First-principles data

Task: estimate the r2SCAN-L result for In₃Se in R3̄m.
Answer: electronic DOS in a window of about ±0.4 eV centered on the Fermi energy 0.387 states/eV per atom

Task: estimate the rev-vdW-DF2 result for HfZr2Se3Te2S in Cm.
Answer: electronic DOS in a window of about ±0.4 eV centered on the Fermi energy 0.227 states/eV per atom and alloy formation enthalpy from the Cm parent compounds HfZr₂Se₃Te₃ and HfZr₂Se₃S₃ 9.889 meV per atom

Q: What does HSE06 give for a Zr dopant on a Sr site in Sr₃Ta₄O₁₂ in Im3̄ (on 1 of 6 sublattice sites)?
A: The electronic DOS in a window of about ±0.4 eV centered on the Fermi energy is 0.207 states/eV per atom.

Task: estimate the r²SCAN result for Si substituting for Sb (next to 4 Ga) in Ga3Al2P3Sb2 in R3m (1 in 8).
Answer: electronic DOS in a window of about ±0.4 eV centered on the Fermi energy 0.071 states/eV per atom